| Crystal | Space group | Method | Result |
|---|---|---|---|
| rhombohedral Si₆Sb₃As | R3m, #160 | HSE06+D3 | calculated bandgap 0.2 eV |
| rhombohedral BiSb | R3̄m, #166 | r2SCAN+rVV10 | ΔE_f 0.0 eV/atom |